Σ43 (335)[1-10] symmetric tilt grain boundary in bcc Mo by r2SCAN + Landauer transport (remark: this method missed its lab check; may not be converged) -> RA 0.699 fΩ m², mean electron reflectivity 45.7 %, ballistic Landauer conductance per unit area 0.6533 ×10¹⁵ S/m²
MoSi₂ (C11b) (214) twin boundary by r2SCAN + Landauer transport (remark: this method missed its lab check on pure metals' clean boundaries; sensitive to the cell, as the crystal has few channels; may not be converged) -> RA 10.3 fΩ m², mean electron reflectivity 57.8 %, ballistic Landauer conductance per unit area 0.05637 ×10¹⁵ S/m²
Σ51 (551)[1-10] symmetric tilt grain boundary in fcc Au by PBEsol + Landauer transport (remark: the same calculation in r2SCAN missed its lab check; a lower structure may exist) -> RA 0.160 fΩ m², mean electron reflectivity 12.6 %, ballistic Landauer conductance per unit area 0.7828 ×10¹⁵ S/m²
bcc Mo(110)/hcp Ti(0001) (2 ML)/bcc Mo(110) junction, layers bottom-up, 15:14:15 surface cells, max. strain 0.9%, close-packed directions parallel by LAK + Landauer transport (remark: the same calculation in r2SCAN missed its lab check on sharp joins of pure metals; an idealized interface; a layer is distorted or partly rebuilt) -> RA 1.74 fΩ m², mean electron reflectivity 65.7 %, ballistic Landauer conductance per unit area 0.3772 ×10¹⁵ S/m²
asymmetric 35.4° grain boundary (1 -4 1)/(-11 -4 5) (Σ27) in CsCl-type ScAl by r2SCAN + Landauer transport (remark: this method missed its lab check on pure metals' clean boundaries; a lower structure may exist; may depend on the cell's size) -> RA 4.06 fΩ m², R̄ (incident from (1 4̄ 1) grain) 60.7 %, R̄ (incident from (1̄1 4̄ 5) grain) 60.9 %, ballistic Landauer conductance per unit area 0.1499 ×10¹⁵ S/m²
the bcc Mo(110) / C2/m CuAl(010) junction, listed from the bottom up, matched at 19:2 surface cells, strained by up to 0.6%, each crystal's close-packed rows turned from the last one's by 2° by PBEsol + Landauer transport (remark: the same calculation in r2SCAN missed its lab check on sharp joins of pure metals; an idealized interface) -> RA 1.89 fΩ m², mean electron reflection probability for incidence from the lower Mo 72.9 %, R̄ (incident from the upper CuAl) 49.4 %, ballistic Landauer conductance per unit area 0.3235 ×10¹⁵ S/m²
C40 TaSi2(0001) / 7 atomic planes of N-terminated rock-salt TiN(111) / C40 TaSi2(0001) junction, layers named in order from the bottom, domain matching 3:7:3 in surface cells, strain within 3%, close-packed rows offset in azimuth by 17° then 17° relative to the preceding layer by PBEsol+SOC + Landauer transport (remark: the same calculation in r2SCAN missed its lab check on sharp joins of pure metals; an idealized interface) -> RA 5.82 fΩ m², mean electron reflectivity 67.0 %, ballistic Landauer conductance per unit area 0.1152 ×10¹⁵ S/m²
bcc Ta(110) / L12 Al3Sc(111) junction, stack order bottom → top, 23:6 coincidence-lattice match, strained by at most 1.9%, twist angle 9° between consecutive crystals' close-packed rows by PBEsol + Landauer transport (remark: the same calculation in r2SCAN missed its lab check on sharp joins of pure metals; an idealized interface) -> RA 1.39 fΩ m², mean electron reflection probability for incidence from the lower Ta 77.9 %, R̄ (incident from the upper Al₃Sc) 29.6 %, ballistic Landauer conductance per unit area 0.3863 ×10¹⁵ S/m²
Σ3 (110) twist grain boundary in fcc Ag by r2SCAN + Landauer transport (remark: this method missed its lab check; a lower structure may exist) -> RA 0.274 fΩ m², mean electron reflectivity 19.9 %, ballistic Landauer conductance per unit area 0.7261 ×10¹⁵ S/m²
Σ33 (118)[1-10] symmetric tilt grain boundary in fcc Al by r2SCAN + Landauer transport (remark: this method missed its lab check) -> RA 0.330 fΩ m², mean electron reflectivity 32.5 %, ballistic Landauer conductance per unit area 0.9847 ×10¹⁵ S/m²
the Σ5 (310)[001] symmetric tilt grain boundary in rock-salt TiN by PBEsol + Landauer transport (remark: the same calculation in r2SCAN missed its lab check on pure metals' clean boundaries) -> RA 1.49 fΩ m², mean electron reflectivity 63.9 %, ballistic Landauer conductance per unit area 0.4294 ×10¹⁵ S/m²
MnP-type NiSi(010) / 4 atomic planes of bcc Ta(110) / MnP-type NiSi(010) junction, layers named in order from the bottom, domain matching 3:11:3 in surface cells, strain within 1.1%, close-packed rows offset in azimuth by 7° then 7° relative to the preceding layer by LAK + Landauer transport (remark: the same calculation in r2SCAN missed its lab check on sharp joins of pure metals; an idealized interface; a lower structure may exist) -> RA 3.31 fΩ m², mean electron reflectivity 64.6 %, ballistic Landauer conductance per unit area 0.1955 ×10¹⁵ S/m²
C11b WSi₂(110) homojunction with an interfacial carbon coverage of 7.1 atoms/nm², written bottom/top, parallel close-packed rows by PBEsol + Landauer transport (remark: the same calculation in r2SCAN missed its lab check on sharp joins of pure metals; an idealized interface; sensitive to the cell, as the crystal has few channels; a lower structure may exist) -> RA 6.06 fΩ m², mean electron reflectivity 45.4 %, ballistic Landauer conductance per unit area 0.07499 ×10¹⁵ S/m²
Os₂Al₃-structured Ru₂Al₃(110) on both sides of 8 O atoms per square nanometre, written bottom/top, parallel close-packed rows by LDA + Landauer transport (remark: the same calculation in r2SCAN missed its lab check on sharp joins of pure metals; an idealized interface; its magnetic state is unsure; a lower structure may exist) -> RA 5.97 fΩ m², mean electron reflectivity 75.6 %, ballistic Landauer conductance per unit area 0.1267 ×10¹⁵ S/m²
asymmetric 38.8° grain boundary (-8 -11 10)/(16 -5 -2) (Σ95) in fcc Ir by r2SCAN + Landauer transport (remark: this method missed its lab check) -> RA 0.656 fΩ m², R̄ (incident from (8̄ 1̄1 10) grain) 54.9 %, R̄ (incident from (16 5̄ 2̄) grain) 57.8 %, ballistic Landauer conductance per unit area 0.8591 ×10¹⁵ S/m²
the bcc Mo(110) / 7.1 C atoms per nm² / bcc W(110) junction, listed from the bottom up, strained by up to 0.3%, close-packed rows parallel by PBEsol+SOC + Landauer transport (remark: the same calculation in r2SCAN missed its lab check on sharp joins of pure metals; an idealized interface; a lower structure may exist) -> RA 1.06 fΩ m², mean electron reflection probability for incidence from the lower Mo 60.3 %, R̄ (incident from top W) 38.2 %, ballistic Landauer conductance per unit area 0.4655 ×10¹⁵ S/m²